{"formula": "gas-phase dissociative electron attachment e⁻ + CrCp(CO)2(NO) → Cr(CO)2(NO)⁻ + Cp", "xc": "ωB97M-V//ωB97X-D3(BJ)", "remark": "not checked against measurements; the double hybrid and the other functionals disagree; spin-contaminated", "thermochemical threshold energy at 0 K [eV]": 2.79}
{"formula": "gaseous c-C4F6", "case": "name: hexafluorocyclobutene", "xc": "G0W0@ωB97X-D3(BJ)//ωB97X-D3(BJ)", "binding energy of occupied level 7 (counted from the highest, with levels of like energy grouped) [eV]": 16.8, "binding energy of occupied level 8 (counted from the highest, with levels of like energy grouped) [eV]": 17.4, "binding energy of occupied level 9 (counted from the highest, with levels of like energy grouped) [eV]": 17.8, "binding energy of occupied level 10 (counted from the highest, with levels of like energy grouped) [eV]": 18.4, "binding energy of occupied level 11 (counted from the highest, with levels of like energy grouped) [eV]": 19.4, "binding energy of occupied level 12 (counted from the highest, with levels of like energy grouped) [eV]": 19.5}
{"formula": "a-InZnO (In:Zn = 1:3)", "case": "O atom (bonded to 2 In and 2 Zn; 3.71 Å from the defect) at interstitial H (charge -1; as a hydroxyl; nearest metals Zn at 2.5 Å, Zn at 2.6 Å, Zn at 2.7 Å, Zn at 2.7 Å and In at 2.9 Å)", "xc": "r2SCAN meta-GGA", "remark": "not checked against measurements; a learned potential made the glass; it may ionize in a larger cell; metals trap two of the electrons, and in HSE06 such forms are almost never as stable as charge +1; includes a lasting rearrangement of the glass; without the cell's charged background, about 0.2 eV higher per unit of positive charge; with the core hole its sign may differ", "initial-state O 1s binding-energy shift (relative to its element's mean in the defect-free film) [eV]": 0.10, "initial-state O 1s binding-energy shift (relative to the same atom without the defect) [eV]": -0.07}
{"formula": "wurtzite GaN", "case": "(Cd_Ga–Ca_Ga) defect complex, lowest-energy configuration for each charge state", "xc": "HSE06 hybrid DFT", "remark": "the spin is unsure; not checked against measurements", "change in formation energy at a hydrostatic volume change of -1.5% (charge 0) [meV]": 372, "change in formation energy at a hydrostatic volume change of +1.5% (charge 0) [meV]": -366, "change in formation energy at -2% biaxial strain in the (001) plane (charge 0) [meV]": 861, "change in formation energy at +2% biaxial strain in the (001) plane (charge 0) [meV]": -936, "change in formation energy at -1% strain under uniaxial stress along [100] in the most favourable orientation (charge 0) [meV]": 146, "change in formation energy at +1% strain under uniaxial stress along [100] in the most favourable orientation (charge 0) [meV]": -162}
{"formula": "hydroxylated hexagonal La2O3(0001), with 10.0 OH per nm²", "case": "Hf atom (bonded to 4 Cl, and to 2 O of the surface) of intact adsorbed HfCl4, coverage 0.83 per nm²", "xc": "r2SCAN on r2SCAN+rVV10 geometries", "remark": "one of several forms of this termination; the surface is metastable, as it has a lower form; a bond of the surface opens", "Bader charge of Hf (ground state) [e]": 2.48}
{"formula": "bare W(110)", "case": "surface W atom (bonded to 10 W, and to C of the adsorbate; level with the adsorbate-free surface's top heavy atom) beside intact adsorbed C2H4, coverage 0.88 per nm²", "xc": "PBEsol ΔSCF on r2SCAN+rVV10 geometries", "remark": "its lab check passed, but had no case like this", "core-level W 4f7/2 binding energy (from the Fermi level, calibrated to one measured line) [eV]": 31.29, "core-level W 4f7/2 binding-energy shift (relative to the substrate's own line) [eV]": -0.10}
{"formula": "first transition state for breaking the Si-N bond of the cluster Si(NHSiH3)2(NH2)-NH2 (modelling silicon nitride) with OH⁻ and N(CH3)4⁺ in water", "case": "3 further explicit waters, etchant at 1 mol/L, its parts already together, associative path; at this point: Si-O forms", "xc": "ωB97M-V/SMD//B3LYP-D4", "Si-N Wiberg bond order (bond to the leaving group)": 0.74, "intrinsic atomic orbital charge on the central Si [e]": 1.71, "intrinsic atomic orbital charge on the leaving N [e]": -0.99, "Si-O Wiberg bond order (forming bond)": 0.16}
{"formula": "atomic N adsorbed on Ru(0001) precovered with 1.3 dmpd per nm²", "case": "1.59 nm² cell, dmpd: 2,4-dimethylpentadienyl", "xc": "r2SCAN+rVV10//rev-vdW-DF2", "remark": "the same calculation in rev-vdW-DF2 missed its lab check on clean surfaces; the clean surface's cell may differ in width", "change in adsorption energy from the clean surface (positive if weaker) [eV]": -0.01}
{"formula": "BN", "sg": "F-43m", "case": "Si on B's site next to a vacancy of B, charge 0, Cs symmetry", "xc": "HSE06 at r2SCAN's lattice", "mean distance from Si to 2 N neighbours (for the defect's Si) [Å]": 1.660}
{"formula": "clean Ir(111)", "case": "intact adsorbed Zr(NEtMe)4, surface coverage 0.63 nm⁻²", "xc": "r2SCAN on r2SCAN+rVV10 geometries", "work function with the adsorbate [eV]": 4.07}
{"formula": "the reaction SiCl2CH3* → CH3* + SiCl2* on Ni/Si-terminated NiSi(010) (axes b < a < c)", "xc": "rev-vdW-DF2", "remark": "not checked against measurements", "reaction energy (each species adsorbed separately) [eV]": -0.51}
{"formula": "beta-Ga2O3", "case": "(Zn_Ga–C_O) defect complex, charge 0, spin 1/2, on the Ga site with 4 O at a mean 1.84 Å and the O site with 3 Ga at a mean 1.87 Å, about C1 symmetry, nucleus: O with 1 Zn at 1.95 Å and 3 Ga at 1.97 to 2.02 Å, 2.92 Å from the atom with the most spin", "xc": "PBEsol on HSE06 geometries", "isotropic ¹⁷O hyperfine coupling a [MHz]": -12.7, "axial ¹⁷O hyperfine coupling b (A∥ = a + 2b) [MHz]": -6.78, "quadrupole coupling eQVzz/h of ¹⁷O [MHz]": -0.50, "net spin on the atom (in its Voronoi cell) [electrons]": 0.041}
{"formula": "amorphous SiO2 with 1.4 free OH per nm²", "case": "etch step (*O)2SiF2 + Cl2(g) → (*O)SiClF2 + *OCl (Cl2 breaking the Si-O back bond; once the site has reacted with 1 HF), at the Si that starts bonded to F at 1.58, F at 1.58, O at 1.59 and O at 1.61 Å, whose 1.61 Å bond breaks, 1.45 nm² cell", "xc": "HSE06-D3(BJ)//r2SCAN+rVV10", "remark": "not checked against measurements; one patch of a glass that a learned potential made; one site of one small amorphous model; other bonds change too; the surface is metastable, as it has a lower form", "reaction energy (from the separated reactants to the product) [eV]": 0.51}
{"formula": "aqueous Si-O scission with OH⁻ as the etching species (Si(OSiH3)(OH)2-OSiH3 cluster for SiO2)", "case": "1 extra explicit H2O, 1 M etchant, associative mechanism", "xc": "PBE0-D3(BJ)/SMD//B3LYP-D4", "remark": "this method missed its lab check; the change with temperature is unreliable; with so few waters the barrier may be far off", "log10 of the Eyring rate per bond in s⁻¹ (80 °C, 1 mol/L of etchant)": 4.2}
{"formula": "product complex of the gas-phase protolysis InCp + CH3SH → In(CH3S) + CpH", "case": "2S+1 = 1", "xc": "PBE0-D3(BJ)//ωB97X-D3(BJ)", "remark": "not checked against measurements", "enthalpy at 298 K relative to the separated reactants [kJ/mol]": 11.9}
{"formula": "GaP", "sg": "F-43m", "case": "interstitial Cu at the P core of the 30° Shockley partial, Burgers vector 1/6⟨112⟩, line along ⟨110⟩, glide plane (111), core structure: glide set, with its core atoms paired along the line, one defect per 15.4 Å of line", "xc": "r2SCAN meta-GGA", "distance from Cu to its nearest atom (at the core, charge -1) [Å]": 2.19, "Löwdin charge of Cu (at the core, charge -1) [e]": 0.73, "distance of its best site from the core's centre (charge -1) [Å]": 0.8, "excess Voronoi volume of its best site in the clean core (charge -1) [%]": 2.0}
{"formula": "Pca2₁ Hf0.5Zr0.5O2 with Ba on 6.25% and W on 6.25% of the cation sites", "case": "cell relaxed to zero stress, single Hf14Zr14Ba2W2O64 SQS, all units switched together through Pbcm, oxygen penetrating the cation planes", "xc": "r2SCAN+rVV10", "mean travel of the anions relative to the cations [Å]": 0.849, "effective charge of an anion over its travel [e]": -2.02}
{"formula": "shorted metal-ferroelectric-metal structure of Pca2_1 Hf0.5Zr0.5O2(001) with Ta-terminated TaN(111) as top and bottom electrodes", "case": "8 cation planes thick, ordered alloy, rock-salt TaN strained to fit the film, abrupt single-domain model, polarization counted from cubic fluorite, with 1/2 O removed and 1/2 N added for each outermost cation at its top interface, polarized away from the top interface, planes counted from the interface that the polarization points away from", "xc": "r2SCAN+rVV10", "remark": "not checked against measurements; an electrode reconstructed", "density of states at the Fermi level in cation plane 1 [per eV per cation]": 0.080, "density of states at the Fermi level in cation plane 2 [per eV per cation]": 0.0065, "density of states at the Fermi level in cation plane 3 [per eV per cation]": 0.00032, "density of states at the Fermi level in cation plane 4 [per eV per cation]": 3.2e-05, "density of states at the Fermi level in cation plane 5 [per eV per cation]": 6.4e-05, "density of states at the Fermi level in cation plane 6 [per eV per cation]": 0.00085}
{"formula": "rhombohedral Bi2Se3", "sg": "R-3m", "case": "Al_i", "xc": "r2SCAN+rVV10 with HSE06 band edges + a hydrogenic model with r2SCAN's band mass", "remark": "a lower state may be missing; spin-orbit coupling matters here, and is left out; this method missed its lab check", "transition level above valence band (+3/+2) [eV]": 0.80, "transition level below conduction band (+3/+2) [eV]": 0.01, "transition level above valence band (+2/+1) [eV]": 0.80, "transition level below conduction band (+2/+1) [eV]": 0.00, "transition level above valence band (+1/0) [eV]": 0.81, "transition level below conduction band (+1/0) [eV]": 0.00}
{"formula": "second transition state in the aqueous cleavage of the Si-H bond of Si(SiH3)2F-H (a cluster model of silicon) by NH2O⁻", "case": "3 further explicit waters, etchant at 1 mol/L, associative path; at this point: Si-O forms", "xc": "B3LYP-D4/C-PCM", "Si-H distance (bond to the leaving group) [Å]": 1.525, "magnitude of the imaginary frequency [cm-1]": 87, "Si-O distance (forming bond) [Å]": 2.686, "angle between the forming bond and the bond to the leaving group [degrees]": 71}
{"formula": "Rh(C2H4)2(acac) adsorbate on Rh(111) in the presence of 5.7 pre-adsorbed NH per nm²", "case": "1.57 nm² cell, acac: acetylacetonate", "xc": "rev-vdW-DF2", "remark": "this method missed its lab check on clean surfaces", "adsorption energy (negative if bound) [eV]": -1.16}
{"formula": "single platinum atom on the (100) face of gold", "xc": "transition-state theory on PBEsol with r2SCAN+rVV10's prefactor", "remark": "the same calculation in r2SCAN+rVV10 missed its lab check on barriers", "rate per path of hopping in the easiest direction (25 °C) [s⁻¹]": 2.7e-10, "rate per path of hopping in the easiest direction (100 °C) [s⁻¹]": 7e-06, "rate per path of hopping in the easiest direction (250 °C) [s⁻¹]": 0.75, "rate per path of hopping in the easiest direction (400 °C) [s⁻¹]": 460}
{"formula": "monoclinic HfO2", "sg": "P21/c", "case": "S on O's site next to interstitial H, on the O site with 3 Hf neighbours at a mean 2.08 Å, net spin 1 μB at charge +2 and 0 μB at charge +1", "xc": "r2SCAN meta-GGA", "remark": "it has rearranged away from the named sites; one charge is never the lowest (negative U); such values missed their lab check", "relaxation energy (charge +2, from the geometry of charge +1) [eV]": 0.91, "Huang Rhys factor (charge +2, from the geometry of charge +1)": 25, "effective phonon energy (charge +2, along the +2/+1 configuration coordinate) [meV]": 29, "relaxation energy (charge +1, from the geometry of charge +2) [eV]": 1.25, "Huang Rhys factor (charge +1, from the geometry of charge +2)": 32, "effective phonon energy (charge +1, along the +2/+1 configuration coordinate) [meV]": 33}
{"formula": "loss of H from SiH2Cl2* giving SiHCl2* + H* on Si-terminated MnP-type RhSi(011), axes b < a < c, pre-dosed with 12.6 Si per nm²", "case": "lateral cell area: 1.58 nm²", "xc": "rev-vdW-DF2", "remark": "not checked against measurements; the search may have missed a lower arrangement of the layer", "reaction energy (each species adsorbed separately) [eV]": -0.75}